First-principles data

DFT-LDA run on Na2PdSb2 (space group Cmcm) finished: energy of formation = -0.41 eV/atom
r²SCAN run on alpha-BaZr(PO4)2 finished: density = 3.85 g/cm³, energy above competing phases = -13 meV/atom, cohesive energy = 6.18 eV/atom
r²SCAN run on Cu2GeO4 (space group #12) finished: net moment = 0.00 μB/atom
GGA-PBE run on C15 YIr2 (space group #227) finished: bulk modulus = 198 GPa
r2SCAN+rVV10 run on BaGa2GeSe6 (BGGSe) (space group #1) finished: density = 5.15 g/cm³, energy above competing phases = -6 meV/atom, cohesive energy = 3.84 eV/atom; vs experiment: BaGa2GeSe6 (trigonal, R3): density = 5.201 g/cm³ (calculated from lattice parameters, X-ray)
r²SCAN run on Cs2Sr8S9 (space group #166) finished: calculated least direct gap = 1.38 eV
r²SCAN run on Lu2Pt6B (space group #123) finished: volume = 16.0 Å³/atom
r²SCAN run on KTaSe3 (space group #186) finished: density = 5.28 g/cm³, energy above competing phases = -47 meV/atom, cohesive energy = 4.37 eV/atom
GGA-PBEsol run on AgCrO2 (silver chromite) (space group #12) finished: net moment = 0.00 μB/atom
r²SCAN run on Mg5Ni3Ga2 (space group #63), spin-unpolarized finished: energy of formation = -0.14 eV/atom
HSE run on Tl2HgSiTe4 (space group #125) finished: calculated band gap = 0.75 eV
r²SCAN run on KCuCl3 (potassium copper trichloride) (space group #62) finished: density = 2.95 g/cm³, energy above competing phases = 9 meV/atom, cohesive energy = 3.09 eV/atom; vs experiment: KCuCl3 (monoclinic, P21/c): density = 2.86 g/cm³
r²SCAN run on SrU2O6 (space group #151) finished: volume = 13.5 Å³/atom
HSE06+D3 run on CrVO4 (chromium vanadate) (space group #9) finished: calculated least direct gap = 2.49 eV, density = 4.71 g/cm³
r²SCAN run on SmTlPb2 (space group #139) finished: volume = 28.5 Å³/atom
HSE run on elpasolite Rb2KGaF6 (space group #225) finished: calculated least direct gap = 8.29 eV, density = 3.74 g/cm³, energy above competing phases = -13 meV/atom
r²SCAN run on BaZnIn (space group #194) finished: net moment = 0.20 μB/atom
r2SCAN linear response run on monoclinic chromium(II) sulfide finished: magnon bandwidth by linear response = 125 meV, Curie-Weiss temperature by linear response = -221 K, magnon speed by linear response = 31.5 km/s; vs experiment: Curie-Weiss temperature = -695 K
GW (G₀W₀@HSE06) run on Ba4O(IO6)(OH) (space group #38) finished: calculated band gap = 3.52 eV
r2SCAN+U run on Li7Fe4O12 (space group #1) finished: volume = 8.8 Å³/atom
r²SCAN run on K3ThF7 (space group #127) finished: net moment = 0.00 μB/atom
r²SCAN run on orthorhombic strontium stannate (space group #62) finished: density = 6.37 g/cm³, energy above competing phases = -39 meV/atom, cohesive energy = 5.20 eV/atom; vs experiment: density = 6.434 g/cm³ (perovskite, from unit-cell volume)
GGA-PBE run on Cs2CoS2 (space group #72) finished: largest atomic moment = 1.94 μB, magnetisation = 0.00 T, lead of parallel spins over the best other order = -89 meV per magnetic atom
r2SCAN+rVV10 run on K2Te7 (space group #148) finished: Debye mean of the sound speeds = 1.53 km/s, highest sound speed in any direction = 2.97 km/s, lowest sound speed in any direction = 1.12 km/s, acoustic impedance of a polycrystal = 13.5 MRayl, least lattice thermal conductivity at 300 K by Cahill's model = 0.28 W/(m K)